DFT-r2SCAN predicts that MnAl12 (Im-3) (ε_biax = -0.75% in the (001) plane) has a D_calc of 3.131 g/cm3, an average nearest-neighbor distance of 2.632 Å, a shortest Mn nearest-neighbour distance of 2.628 Å, a maximum first-shell bond length around manganese of 2.640 Å and a strain perpendicular to the (001) plane of 0.386 %.